First-principles data

1. tetragonal (P42/nmc) HfO2 with Er on 6.25% of the cation sites and compensating vacancies on 1.56% of the O sites, clamped to the polar phase's (001) plane at 0% biaxial strain, in its own lowest orientation, one quasi-random Hf30Er2O63 cell: r²SCAN+rVV10 (remark: the tetragonal cell is distorted, and is tetragonal only on average) effective CN of Er 7.4, mean bond length around Er 2.307 angstrom, effective CN of Hf 6.5, mean bond length around Hf 2.129 angstrom, effective CN of O 3.3, mean bond length around O 2.138 angstrom